DFT results

Formula; Case; Theory; Remark; Binding energy of H relative to an interstitial H 8.9 Å into the In0.5Ga0.5As, EF at the VBM of In0.5Ga0.5As (positive = bound) [eV]; Binding energy of H (positive for bound) referenced to the H interstitial 8.9 Å deep in In0.5Ga0.5As, EF at midgap of In0.5Ga0.5As [eV]; Dissociation energy to interstitial H 8.9 Å inside the In0.5Ga0.5As, Fermi level at the bottom of the In0.5Ga0.5As conduction band [eV]
interfacial As-vacancy–H complex in the coherently strained In0.5Ga0.5As/InP(001) heterostructure; distance from interface 1 into the In0.5Ga0.5As: 0.8 Å; r²SCAN; "one site in one model; not checked against measurements"; 0.88; 1.07; 1.25